First-principles data

We ran optB88-vdW on HfNbN₂ (space group P6̄m2, hexagonal) (on the lattice of TiNbN2) and found that its N(E) within ~0.2 eV of EF is 0.361 states/eV per atom and its Fermi velocity averaged over the Fermi surface is 3.666 10⁵ m/s.